At the r2SCAN level, the Va_Cu^0 defect in Sc-Cu-Al compound Sc2CuAl (space group P4/mmm) (32-atom cell) shows an electronic DOS in a window of about ±0.4 eV centered on the Fermi energy of 0.682 states/eV per atom.

According to PBEsol, the Se_S defect (site 1 of 2) in Y4CS3 (space group I4/mmm) (1 in 12) has an electronic DOS in a window of about ±0.4 eV centered on the Fermi energy of 0.294 states/eV per atom.

At the PBEsol level, the Al-Co-Cu compound Al2CoCu2 (space group Fmmm) shows an electronic DOS in a window of about ±0.4 eV centered on the Fermi energy of 0.370 states/eV per atom, a DOS spin polarization near E_F of 4.79 % and a maximum site-projected spin moment of 0.394 μ_B.

At the r2SCAN level, Sc4SnGeO4 (space group Cmmm) shows an electronic DOS in a window of about ±0.4 eV centered on the Fermi energy of 0.178 states/eV per atom.

According to SG4, a neutral Pt interstitial in Pt2PdF9 (space group P321) (36-atom cell) (remark: doubtful: a missing or small moment may come from starting with too little spin, or none) has an electronic DOS in a window of about ±0.4 eV centered on the Fermi energy of 0.391 states/eV per atom.

At the r2SCAN-L level, hafnium titanium vanadium oxide (Hf2TiVO8) (space group Pmmm) shows an electronic DOS in a window of about ±0.4 eV centered on the Fermi energy of 0.117 states/eV per atom, a DOS spin polarization near E_F of 97.96 % and a maximum site-projected spin moment of 1.004 μ_B.

At the HSE12s level, strontium yttrium sulfide (SrY2S3) (space group P-3m1) shows an electronic DOS in a window of about ±0.4 eV centered on the Fermi energy of 0.270 states/eV per atom.

At the r2SCAN-L level, the Cd-Ti-Al-Ga compound CdTiAlGa (space group Pmm2) shows an electronic DOS in a window of about ±0.4 eV centered on the Fermi energy of 0.373 states/eV per atom.

At the r2SCAN level, the Va_Se^0 defect in CuMnSeTe (space group Cm) (32-atom cell) shows an electronic DOS in a window of about ±0.4 eV centered on the Fermi energy of 0.500 states/eV per atom, a DOS spin polarization near E_F of 1.32 %, a total spin moment m_s of the cell of 0.515 μ_B and a maximum site-projected spin moment of 4.317 μ_B.

According to AM05, the Cu_Mg defect in Ba-Ca-Mg compound BaCaMg (space group I4mm) (1 in 9) has an electronic DOS in a window of about ±0.4 eV centered on the Fermi energy of 1.102 states/eV per atom.

At the r2SCAN+SOC level, the Va_Cu^0 defect (site 1 of 2) in Pt-Cu-Zn compound PtCu6Zn (space group P4/mmm) (32-atom cell) shows an electronic DOS in a window of about ±0.4 eV centered on the Fermi energy of 0.279 states/eV per atom.

At the PBEsol level, the Al_Ta^0 defect in Ta-Al compound TaAl7 (space group Fm-3m) (64-atom cell) shows an electronic DOS in a window of about ±0.4 eV centered on the Fermi energy of 0.558 states/eV per atom.

At the r2SCAN+SOC level, La2Ru2GeSi (space group P4mm) shows an electronic DOS in a window of about ±0.4 eV centered on the Fermi energy of 0.655 states/eV per atom.

At the LDA level, the Ga_Al defect (site 1 of 3) in La-Sc-Al compound LaScAl4 (space group Pmma) (1 in 16) shows an electronic DOS in a window of about ±0.4 eV centered on the Fermi energy of 0.568 states/eV per atom.

At the vdW-DF3-opt1 level, copper phosphide (Cu5P2) (space group Ibam) shows an electronic DOS in a window of about ±0.4 eV centered on the Fermi energy of 0.276 states/eV per atom.

According to r2SCAN+D3(BJ)-ATM, the Ge_In defect (site 2 of 2) in Ba-Ir-In compound BaIrIn2 (space group R3m) (1 in 16) has an electronic DOS in a window of about ±0.4 eV centered on the Fermi energy of 0.505 states/eV per atom.

According to LDA, a neutral Mo-on-Co antisite (site 3 of 4) in TaNb2MoCo12 (space group I4mm) (32-atom cell) has an electronic DOS in a window of about ±0.4 eV centered on the Fermi energy of 1.021 states/eV per atom.

According to PBEsol, the Cd_Ag defect (site 3 of 3) in Au-Ag-In compound AuAg5In2 (space group Pbam) (1 in 20) has an electronic DOS in a window of about ±0.4 eV centered on the Fermi energy of 0.281 states/eV per atom.

At the r2SCAN level, Ni substituting for Cr in HfCrN (space group P4/nmm) (1 in 8) (remark: doubtful: the cells may be in different spin or electronic states, so their differences needn't come from the stated change) shows an electronic DOS in a window of about ±0.4 eV centered on the Fermi energy of 0.401 states/eV per atom and a total spin moment m_s of the cell of 2.463 μ_B.

According to r2SCAN+rVV10, the Mn_Ti defect in C11b Ti2Pd (1 in 18) has an electronic DOS in a window of about ±0.4 eV centered on the Fermi energy of 0.748 states/eV per atom, a DOS spin polarization near E_F of 5.96 % and a maximum site-projected spin moment of 3.874 μ_B.

According to r2SCAN+D3(BJ), the Hf-Ti-In compound Hf9TiIn2 (space group P4/mmm) has an electronic DOS in a window of about ±0.4 eV centered on the Fermi energy of 0.972 states/eV per atom.

According to HSE06, the Mg-Y-Ni compound MgY2Ni9 (space group R3m) has an electronic DOS in a window of about ±0.4 eV centered on the Fermi energy of 0.270 states/eV per atom, a DOS spin polarization near E_F of 11.98 % and a maximum site-projected spin moment of 0.732 μ_B.

At the HSE06 level, the Ir_Mn^0 defect in Ta-Mn-Ir-Rh compound TaMnIrRh (space group I-4m2) (32-atom cell) shows an electronic DOS in a window of about ±0.4 eV centered on the Fermi energy of 0.404 states/eV per atom, a DOS spin polarization near E_F of -1.38 %, a total spin moment m_s of the cell of 4.445 μ_B and a maximum site-projected spin moment of 4.182 μ_B.

According to GFN1-xTB (tight binding), the B_C defect (next to 2 Ge and 2 Si) in Ge3Si7C2 (space group Cm) (1 in 6) has an electronic DOS in a window of about ±0.4 eV centered on the Fermi energy of 0.158 states/eV per atom.